Calculated properties

Crystal  System  Functional  Remark  Largest displacement of a host atom [Å]  Strain energy of the host lattice [eV]
atomic H on the Ru(10-11) surface  1.5 H atoms/nm², most stable site  rev-vdW-DF2  -  0.03  0.02
interstitial chlorine just below the Co/Si-terminated (110) surface of CoSi2  1.2 Cl atoms/nm², most stable site up to 2.15 Å deep  rev-vdW-DF2  metastable, as a structure with a displaced host atom lies over 1 eV lower  0.86  3.67